K₂Ta₄O₁₁ [R3̄c, No. 167] / r²SCAN / E_form: -3.02 eV atom⁻¹
AgAlSn [P-1] / r²SCAN / E_form: 0.10 eV atom⁻¹